Computed values

| crystal | symmetry | case | method | C adsorption energy (BEEF-vdW) [eV] | CH3 adsorption energy (BEEF-vdW) [eV] | carbon adsorption energy minus CH3 adsorption energy calculated with the BEEF-vdW functional [eV] |
|---|---|---|---|---|---|---|
| HfNi4Sb4Zr2 | I-42m | (101) facet | BEEF-vdW, on RPBE's structures | 1.91 | -0.14 | 2.05 |